When Cu3InO6 (C2/m) is calculated with DFT-r2SCAN, the K_0 is 86 GPa.

When Pb5Bi2S8 (P-3m1, #164) is calculated with DFT-r2SCAN, the magnetic moment is 0.00 μ_B/atom.

When Rh7Sb (Fm-3m, #225) is calculated with DFT-r2SCAN, the ΔE for the lowest-energy site swap of two unlike atoms is 0.66 eV.

We ran DFT-r2SCAN on the (201) surface of Sc5HfC4 (C2/m) and found that its surface formation energy is 1.65 J/m2.